Calculated properties

Task: estimate the r2SCAN on HSE06 geometries result for a Ga–vacancy defect pair (Ga_{Sn}–V_{O}) in rutile SnO₂ [P4₂/mnm] (charge +2, spin 1/2, about Cs symmetry, nucleus: Sn with 6 O at 2.04 to 2.10 Å, 4.85 Å from the atom with the most spin, mean of 2 alike) (remark: the isotropic part lacks core polarization).
Answer: isotropic component of the tin-119 hyperfine tensor 20.4 MHz and anisotropic ¹¹⁹Sn hyperfine coupling constant b (A∥ = a + 2b) -0.48 MHz